DFT results

HSE06 gives a Rh-on-B substitution in zinc blende boron phosphide (remark: less sure for a partly filled d or f shell; a charge may not be stable; not converged with the cell's size) a charge-state transition level (2+/+) referenced to the VBM of 0.23 eV and a charge-state transition level (2+/+) under the CBM of 1.73 eV.

r2SCAN-D4//ωB97X-D3(BJ) predicts that the BCl3···SiHCl reactant complex on the gas-phase insertion pathway to BCl2SiHCl2 (singlet spin state) (remark: not checked against measurements) has a H(298 K) − ΣH(free reactants, 298 K) of -76.2 kJ mol⁻¹.

rev-vdW-DF2//r2SCAN+rVV10 gives the etch step (*N)(*O)2Si(NH2) + HF(g) + HF(g) → (*N)(*O)2SiF + HF(g) + NH3(g) (HF replacing NH2, with a second HF as the proton's relay) on amorphous Si2N2O surface bearing 1.7 NH2 groups, 3.4 OH groups and 3.4 NH groups per square nanometer (site: Si, initial bonds: O 1.63 Å, O 1.64 Å, N 1.71 Å, N 1.72 Å, bond broken: 1.71 Å, cell area: 1.18 nm²) (remark: r2SCAN+rVV10 missed its lab check on barriers; a higher saddle may lie on the way; its edge-sharing tetrahedra may be unusually reactive; one patch of a glass that a learned potential made; one site of one small amorphous model; the saddle covers only a later part of the step; the surface is metastable, as it has a lower form) an energy barrier from the adsorbed reactants to the transition state of 0.40 eV, a TS energy relative to isolated reactants of -1.32 eV and a max(E_later − E_earlier) over all pairs of states on the reaction pathway, desorption included of 1.08 eV.

r2SCAN on r2SCAN+rVV10 geometries predicts that a V atom (in C6H13O3V; bonded to 3 O, and to 2 O of the surface) of the adsorbed product of the step O-VO(OiPr)2* + H → O-VO(OiPr)(OCMe2)* + H2 (earlier: VO(OiPr)3 binds at O-H and loses OiPr as iPrOH) on α-cristobalite SiO2(101) surface with 4.9 single silanol groups per nm² (surface concentration Γ = 0.61 nm⁻²) (remark: the product may have lower forms) has a ground-state Bader charge of V of 2.05 e, an atoms-in-molecules (AIM) charge on V with the core vacancy present and its charge counted of 1.89 e, a m_spin at the V site (ground state) of 0.99 μB, a spin magnetic moment localised on the vanadium site with the core-level vacancy present of 1.15 μB and a core-hole-induced increase in the adsorbate's Bader electron count (overestimates CT) of 0.31.

r2SCAN gives an O atom (bonded to 2 In and 1 Ga at 1.88 to 2.15 Å) in amorphous oxide with a metal composition of In:Ga:Zn = 3:2:1 (non-defective cell, melt-quench realization 5) (remark: such values missed their lab check; a learned potential made the glass) a C_Q (e²qQ/h) of ¹⁷O of 5.61 MHz and a quadrupolar asymmetry of 0.27.

rev-vdW-DF2//r2SCAN+rVV10 gives the ligand transfer F* + B(CH3)3 → CH3* + BF(CH3)2, which hands CH3 to a top Zr atom (originally bonded to 6 F) on (100)-oriented β-ZrF4 surface (surface area of 1.54 nm² per cell) (remark: r2SCAN+rVV10 missed its lab check on barriers; a lower path may exist) an intrinsic activation energy (relative to the adsorbed reactant) of 0.57 eV, a transition state energy with respect to the separated reactants of 0.35 eV, a reverse activation barrier relative to the adsorbed products of 0.18 eV and a largest cumulative energy rise from any state to a later one on the reaction and desorption pathway of 1.04 eV.

LAK with a full core hole on r2SCAN geometries predicts that the mean spectrum of 8 random O atoms in amorphous indium gallium oxide with an atomic In:Ga ratio of 1:2 (pristine structure from quench run 7, 1 eV line broadening, absolute energy scale set by the measured peak of ZnO) (remark: such values missed their lab check; a learned potential made the glass) has an O K-edge absorption onset at a cross section of 0.25 Mb of 532.40 eV, a normalized first moment of the O K-edge XAS spectrum over 528–548 eV of 538.70 eV and an O K-edge absorption peak energy (single peak) of 534.4 eV.

rev-vdW-DF2 on r2SCAN+rVV10 geometries predicts that the reaction In-O + CH3OH → In-OCH3 + H-O of one molecule with one In-O bond in In2O3 (amorphous) (one representative bond of length 2.16 Å between the attacked In (bound to 6 O) and the departing O (bound to 4 In, at 100°, 110° and 127° to the bond)) (remark: the same calculation in r2SCAN+rVV10 missed its lab check on reaction energies; a learned potential made the glass; other bonds change too; the search is unsure in glasses with a metal; the molecule falls apart with no barrier; includes a lasting rearrangement of the glass) has a ΔEr with respect to the isolated gas molecule and the empty glass host (exothermic if < 0) of 3.72 eV.

r2SCAN gives a Ga atom (bonded to 4 O; to 5 O without the defect; 3.22 Å from the defect) at an O vacancy holding two H (charge +2; as one H on metal and a hydroxyl; the missing O was bonded to 1 Ga and 3 Zn; nearest metals Ga at 1.6 Å, Zn at 2.1 Å, Zn at 2.1 Å, Zn at 2.6 Å and In at 3.4 Å) in amorphous oxide with a metal composition of In:Ga:Zn = 1:3:6 (remark: such values missed their lab check; a learned potential made the glass) a ⁷¹Ga quadrupolar coupling constant C_Q of 25.9 MHz and a quadrupolar asymmetry of 0.70.

r2SCAN gives lithium fluoride (Fm-3m) (pure shear stress on the (110) plane in the [1-10] direction) (remark: past the first instability in r2SCAN) an effective elastic constant of the slowest sound wave at shear strain γ = 14% of 24.4 GPa and an effective elastic constant of the slowest sound wave at shear strain γ = 21% of 8.0 GPa.

PW6B95-D3(BJ)//ωB97X-D3(BJ) gives Pt(CH3)2(cod)(g) + SiH2Cl2(g) → PtH(CH3)(cod)(g) + SiHCl2CH3(g) (cod: 1,5-cyclooctadiene) (remark: not checked against measurements; part of the path wasn't followed, so the barrier may be higher) a ΔHTS (298 K, singlet, step 1 of 2, vs. separated reactants) of 46.8 kJ mol⁻¹.

LAK with a full core hole on r2SCAN geometries gives an O atom (neighbours Ga at 1.85 Å (which has 4 O), Zn at 1.92 Å (4 O), In at 2.06 Å (4 O); 3.03 Å from the defect) at an O vacancy (charge 0; the missing O was bonded to 1 In, 1 Ga and 1 Zn; nearest metals Ga at 1.7 Å, Zn at 1.7 Å, In at 2.9 Å, Ga at 3.1 Å and Ga at 3.2 Å) in amorphous oxide with a metal composition of In:Ga:Zn = 1:2:1 (remark: such values missed their lab check; a learned potential made the glass; includes a lasting rearrangement of the glass) a shift in the O K-edge absorption threshold with respect to the same atom without the defect of -0.21 eV and a change in oxygen K-edge X-ray absorption centroid energy from that of the same atom without the defect of 0.00 eV.

r2SCAN gives Se-for-anion substituted P42/nmc Hf0.5Zr0.5O2, 6.25% of the anion sites (zero pressure, one Hf16Zr16O60Se4 SQS) (remark: the same calculation in r2SCAN+rVV10 missed its lab check; the tetragonal cell is distorted, and is tetragonal only on average) a relative energy (polar Pca2_1 phase = 0) of 27.5 meV per formula unit.

LC-ωPBE-D3(BJ)/SMD//B3LYP-D4 predicts that the breaking of the Zr-O bond in a cluster model of ZrO2, Zr(OH)3-OZr(OH)3, on reaction with HF2⁻ in the aqueous phase (3 additional explicit water molecules, 1 M etchant, pathway in which the metal first binds the incoming group) (remark: this method missed its lab check; includes the metal's uptake of water; the metal may hold too few waters; forms with a further bridge, which can be much lower, were left out) has a Gibbs free energy change from the separated reactants to the product complex at 25 °C of -130.4 kJ mol⁻¹.

HISS predicts that interstitial O in the SiO2/Si(110) interface region (5.7 Å from interface 2 inside amorphous SiO2, coordinated by 1 H + 1 O in the 0 charge state and by 1 H + 1 Si in the -2 state) (remark: one site in one model; a metastable level in HSE06; the defect moves or rebonds away from this site; not converged with the cell's size; the same calculation in HSE06 missed its lab check) has an ε(-1/-2) − E_VBM, Si of 0.60 eV.

BEEF-vdW on rescaled rev-vdW-DF2 geometries gives Nb_Cu in Cu(111) (site depth 2.1 Å) (remark: the same calculation in rev-vdW-DF2 missed its lab check on pure metals) a substitution energy E_sub (Nb on the Cu site, elemental solid reference states) of 1.31 eV and a segregation energy E_seg with respect to the same type of site at a depth of 4.1 Å (negative if this site is favoured) of 0.06 eV.

HSE06 on r2SCAN geometries predicts that an O atom (bonded to 4 In at 2.10 to 2.35 Å) in amorphous indium gallium oxide with an atomic In:Ga ratio of 3:1 (non-defective cell, melt-quench realization 7) (remark: such values missed their lab check; a learned potential made the glass) has a C_Q (e²qQ/h) of ¹⁷O of 2.93 MHz.

r2SCAN+rVV10 predicts that 1L-NbOI2 (NbOI2-type) (at +1% biaxial strain, uniform polarization reversal at fixed lattice, at the transition state) (remark: not checked against measurements) has a min. Nb-O bond length (Nb CN 6) of 1.82 angstrom, a longest Nb-O distance for 6-coordinate Nb of 2.11 angstrom, a min. Nb-I bond length (Nb CN 6) of 2.78 angstrom and a longest Nb-I distance for 6-coordinate Nb of 2.91 angstrom.

r2SCAN on r2SCAN+rVV10 geometries gives the reaction Si-Si + HBr → Si-Br + H-Si of one molecule with one Si-Si bond in amorphous Si40O70 cell representing SiOₓ at x = 1.75 (lowest value found among bonds of this type) (remark: barely checked against measurements; the glass is a bond-switching model; probably about 0.2 eV too low, to judge by coupled cluster on molecules) a transition state energy ETS (referenced to the free gas and pristine glass) of 1.10 eV.

r2SCAN predicts that an interstitial C atom in hafnium mononitride (Fm-3m) (lowest-energy site, C kicks out N and occupies its site, C coordinated by 6 Hf and 1 N, host N displaced off-lattice) has a minimum C-Hf distance of 2.13 angstrom, a minimum C-N distance of 2.20 angstrom and a C offset from the closest perfect-lattice N position (a vacancy) of 0.24 angstrom.

BEEF-vdW on rev-vdW-DF2 geometries predicts that an ordered monolayer of the carboxylic acid C5H10O2 (R-COOH → RCOO* + H*, R = butyl, H* on a surface anion) on bare (1-102) surface of α-Al2O3 (molecular coverage 2.74 nm⁻², 2 per periodic cell) (remark: this kind of calculation missed its lab check; such changes were mostly too negative) has a work function change upon coating (vacuum level shift, no band bending) of -0.98 eV.

r2SCAN+rVV10 predicts that one monolayer of SnGeTe2 in the SnS structure type, oriented with Ge,Te above and Sn,Te below (homogeneous switching at fixed cell, TS geometry) (remark: not checked against measurements) has a min. Sn-Te bond length (Sn CN 5) of 2.87 angstrom, a longest Sn-Te distance for 5-coordinate Sn of 3.26 angstrom, a min. Ge-Te bond length (Ge CN 5) of 2.71 angstrom and a longest Ge-Te distance for 5-coordinate Ge of 3.43 angstrom.

transition-state theory on r2SCAN+rVV10 predicts that the reaction SiHCl2* → SiCl2* + H* (decomposition of an adsorbed fragment; the group's H moves to a surface Ge atom that is bonded to its site, and its Si atom bonds to a surface Ge atom that is bonded to its site) at neighbouring atoms of two dimers in one row (Ge-SiHCl2 and Ge-H) on otherwise clean Ge(001)-2×1 (2.56 nm² cell) (remark: this method missed its lab check on barriers; the reference surface relaxed to a lower form) has a log₁₀ of the first-order rate constant for barrier crossing at 300 °C, in s⁻¹ of 6.2, a log₁₀ of the first-order rate constant for barrier crossing at 400 °C, in s⁻¹ of 7.2 and a log₁₀ of the first-order rate constant for barrier crossing at 500 °C, in s⁻¹ of 7.9.

r2SCAN predicts that W-Si divacancy in WSi2 (I4/mmm) (remark: this method missed its lab check on diffusion in compounds; a lower path may exist; uses lower magnetic states in which it wasn't relaxed) has an activation energy for migration within the ab plane of 4.42 eV, an activation energy for basal migration, measured from the lowest-lying metastable configuration on the path of 4.05 eV and a migration barrier along c of 5.80 eV.